First-principles data

PET-OMat-S (machine-learned potential) run on Y2Pt2Ag [Immm, #71] finished: formation energy per atom = -0.96 eV atom⁻¹
r2SCAN+D3(BJ)-ATM run on K2TlTaSe4 [I-42m, #121] finished: formation energy per atom = -1.12 eV atom⁻¹
DFT-LDA run on ZrHf2S2Se4 [P3m1] finished: theoretical energy band gap = 0.27 eV
GGA-PBEsol run on ZrSiC2 [R3m, #160] finished: lowest zone-center optical phonon frequency (negative if imaginary) = 128.7 1/cm
r2SCAN meta-GGA run on Hg2Zn4S3Se3 [P3m1, #156], +1% uniaxial strain along [0001] (remark: without LO-TO splitting) finished: highest optical phonon frequency at Γ = 328 1/cm
GGA-PBEsol run on geikielite (magnesium metatitanate) [R-3, #148], +3% biaxial strain in the (11-20) plane, other dimensions held finished: static dielectric constant ε0 = 22.4; vs measured: unstrained MgTiO3 (R-3): static permittivity 16
HSE06 hybrid DFT run on CoPtCu [Imm2, #44] finished: DOS within ~0.2 eV of EF = 0.263 states/eV per atom, spin polarisation of the electronic states near the Fermi level = -15.01 %, maximum site-projected spin moment = 2.462 Bohr magnetons
HISS run on TiP2O6F2 [P-3m1] finished: theoretical energy band gap = 4.97 eV
LAK run on Mg3NbIr4 [P4/mmm] finished: formation energy per atom = -0.66 eV atom⁻¹
DFT-LDA run on Sc2GaN3 [P21/m, #11], on the lattice of Sc2InN3 finished: theoretical energy band gap = 0.82 eV
HSE12 run on NbRhCu4 [F-43m, #216], at 3 GPa (remark: without LO-TO splitting) finished: highest optical phonon frequency at Γ = 391 1/cm
r2SCAN meta-GGA run on YLiSTe [R-3m, #166] finished: average volume per atom = 25.1 Å³ per atom